When trigonal CsSnO₆I (P312, #149) is calculated with DFT (PBEsol), the volume is 18.3 Å³/atom.